Simulation summary

Ru9Al intermetallic (P-6m2) by MS1 → density of states within about 0.2 eV of the Fermi level 0.747 states/eV per atom
LaRuCoSi2 (lanthanum ruthenium cobalt silicide) (I-4m2) by HSE06 → density of states within about 0.2 eV of the Fermi level 0.401 states/eV per atom
Ti2Cu3 intermetallic (P4/nmm), (001)-plane biaxial strain: +2.4% by HLE17 → density of states within about 0.2 eV of the Fermi level 0.580 states/eV per atom, spin polarisation near the Fermi level 4.92 %, largest spin moment on one atom 0.847 μB
W5Co (Cmmm), -1.5% uniaxial strain along [100] by BEEF-vdW → density of states within about 0.2 eV of the Fermi level 0.811 states/eV per atom, spin polarisation near the Fermi level -29.37 %, largest spin moment on one atom 1.308 μB
BaCuZn2 intermetallic (R3m) by AM05 → density of states within about 0.2 eV of the Fermi level 0.586 states/eV per atom, mean Fermi velocity 5.345 10⁵ m/s, energy relative to the Cmcm structure 5.98 meV/atom
BaRhTeO6 (P312) by optPBE-vdW (remark: doubtful: the average over energy may be far from the value at the Fermi level itself, and can even change the other way) → density of states within about 0.2 eV of the Fermi level 0.571 states/eV per atom
CrWPt6 (P-6m2) by PBEsol (remark: doubtful: two programs disagree under PBEsol) → density of states within about 0.2 eV of the Fermi level 1.069 states/eV per atom
HfTiMoCo (P4mm) by r2SCAN → density of states within about 0.2 eV of the Fermi level 0.804 states/eV per atom, mean Fermi velocity 3.685 10⁵ m/s, spin polarisation near the Fermi level -1.31 %
Au5Cu3 (I4mm), at 2 GPa by HSE06 → density of states within about 0.2 eV of the Fermi level 0.233 states/eV per atom
KCoBr3 (potassium cobalt bromide) (P63/mmc), ferromagnetic by rMGGAC → density of states within about 0.2 eV of the Fermi level 1.135 states/eV per atom, spin polarisation near the Fermi level -99.99 %, largest spin moment on one atom 2.634 μB
CoTi3Cu4 intermetallic (P4mm), shear strain of +1.8% between the [110] and [001] directions by rSCAN → density of states within about 0.2 eV of the Fermi level 0.967 states/eV per atom
TaRh3 intermetallic (P63/mmc), in the unit cell of TaCo3 by WC → density of states within about 0.2 eV of the Fermi level 0.459 states/eV per atom
MgPd2Ag intermetallic (P4/mmm) by LDA → density of states within about 0.2 eV of the Fermi level 0.286 states/eV per atom, mean Fermi velocity 7.065 10⁵ m/s
Ni2CuIn2 intermetallic (P-3m1) by HSE06 → density of states within about 0.2 eV of the Fermi level 0.407 states/eV per atom
TaNbW2 (Pmmm), +3% biaxial strain in the (001) plane by HSE06 → density of states within about 0.2 eV of the Fermi level 0.553 states/eV per atom, mean Fermi velocity 7.978 10⁵ m/s
Co2NiCu intermetallic (P21/m), uniaxially strained by +3% along [100] by HSE06 (remark: doubtful: the run may have ended in a false, metastable or unconverged electronic or spin state) → density of states within about 0.2 eV of the Fermi level 0.328 states/eV per atom, spin polarisation near the Fermi level -41.22 %, largest spin moment on one atom 2.206 μB